Computed values

Crystal, Space group, Theory, Result
Ta2V3B4P3, P-6m2, r2SCAN, computed band gap 0.0 eV
Na2PtS2, Immm, HSE06, computed least direct gap 2.66 eV